Computed values

HSE06-D3(BJ)//r²SCAN+rVV10 predicts that the reaction O-H* + Si2Cl6 → O-SiCl3* + SiHCl3 on amorphous SiO2 with 4.1 OH per 100 Å² of surface (in-plane cell area 1.45 nm²) (remark: not checked against measurements; one patch of a glass that a learned potential made; the slab has a lower form) has an energy of the adsorbed products relative to the separated reactants of -2.16 eV, an overall reaction energy, separated reactants to separated products of -1.36 eV, a reaction energy from the separated reactants to the separated products, with the surface annealed of -1.52 eV and a byproduct desorption energy, E_des of 0.79 eV.